## Ni substituting for Al at the Σ3 (112)[1-10] symmetric tilt grain boundary in CsCl-type NiAl, 1.24 solute atoms per nm²
RPBE results
remark: not checked against measurements
segregation energy from the same sort of site in bulk NiAl (negative if bound) (most stable site): -0.40 eV